Compound; Space group; Theory; Volume per atom [Å³/atom]
HgSn2Se3; C2/c; r2SCAN+rVV10; 27